First-principles data

## Zr3Pt3ZnAl2, (010) film, about 12 Å thick ({10-10} on the underlying hexagonal axes), with Ni for the outermost Pt
HSE06 hybrid DFT results
density of states within about 0.2 eV of the Fermi energy: 0.486 states/eV per atom

## SrAu2AgZn2 (10-10) surface (space group P-3m1, No. 164), thickness t = 7.7 Å
optB88-vdW results
density of states within about 0.2 eV of the Fermi energy: 0.307 states/eV per atom

## PtPd4 (space group I4/m)
HSE12s results
density of states within about 0.2 eV of the Fermi energy: 1.327 states/eV per atom

## MoRh5Ga4 (space group P4/mmm, No. 123)
r2SCAN+rVV10 results
density of states within about 0.2 eV of the Fermi energy: 0.439 states/eV per atom

## Pt4NiCu4, (001)-oriented slab, about 7 Å thick, orientation given in the ordered crystal's axes, with gold in place of the outermost copper
DFT (PBEsol) results
remark: doubtful
density of states within about 0.2 eV of the Fermi energy: 0.983 states/eV per atom

## HfTa2Nb2C5 (space group C2/m, No. 12)
r2SCAN+SOC results
density of states within about 0.2 eV of the Fermi energy: 0.301 states/eV per atom

## MoAl (110) surface (space group Fd-3m, No. 227), thickness t = 6.5 Å
HSE06 hybrid DFT results
density of states within about 0.2 eV of the Fermi energy: 0.452 states/eV per atom

## VWCr2 (space group Fm-3m)
MVS results
density of states within about 0.2 eV of the Fermi energy: 0.489 states/eV per atom
average v_F: 5.290 10⁵ m/s

## Sr2Ag6Sn (space group P-3m1, No. 164)
vdW-DF2 results
density of states within about 0.2 eV of the Fermi energy: 0.452 states/eV per atom

## MgAg3Ga3 (0001) surface (space group R-3, No. 148), thickness t = 10.4 Å
HSE06 hybrid DFT results
remark: doubtful
density of states within about 0.2 eV of the Fermi energy: 0.278 states/eV per atom

## Au2SnSb (space group R3m, No. 160)
HISS+SOC results
density of states within about 0.2 eV of the Fermi energy: 0.379 states/eV per atom
average v_F: 10.85 10⁵ m/s

## CoPt2 (110) surface (space group I41/amd, No. 141), thickness t = 6.7 Å
r2SCAN meta-GGA results
density of states within about 0.2 eV of the Fermi energy: 0.946 states/eV per atom
spin polarisation near the Fermi level: -29.52 %
max. atomic spin moment m_s: 2.301 μ_B